DFT results

compound; space group; case; functional; remark; result
TiAl; P4/mmm; (001) surface, L10 structure, 16.2 Å slab, relaxed in the 1×1 cell, cut between atomic planes 2.03 Å apart, with Ti outermost on one side and Al on the other, on the side cut with Al outermost, for the outermost Al atom; DFT (r2SCAN); r2SCAN probably overstates the clean faces' magnetism; "outward displacement from the bulk site -0.11 Å; lateral displacement from the bulk site 0.00 Å; Bader charge -0.35 e; shortest Al-Ti distance 2.737 Å; atomic magnetic moment 0.00 μB"
PdSi; Pnma; interstitial Si; DFT (PBEsol); "the same calculation in r2SCAN missed its lab check on diffusion in compounds; its lowest form is Si on Pd's site plus Pd interstitial; a lower path may exist"; "migration barrier (along a) 1.03 eV; activation energy of diffusion, formation plus migration (along a, stoichiometric crystal at 300 °C) 3.68 eV; migration barrier counted from the lowest metastable state on its path (along a) 0.45 eV"
TiN(111) fully covered by NH groups sitting where the next N atoms would be; -; reaction N-H* + RuO4 → N-RuO3(OH)*, 0.93 nm² supercell; rev-vdW-DF2//r2SCAN+rVV10; "not checked against measurements; a structure isn't fully relaxed; other bonds change too"; reaction energy (from the separated reactants to the adsorbed products, with the surface annealed) -2.21 eV
amorphous In-Ga-Zn oxide (In:Ga:Zn = 2:3:1); -; In atom (bonded to 5 O at 2.11 to 2.21 Å) (the lower in coupling of 2 such), defect-free, quenched sample 2; HSE06 on r2SCAN geometries; "such values missed their lab check, which had only other elements; a learned potential made the glass"; quadrupole coupling C_Q of ¹¹⁵In -131 MHz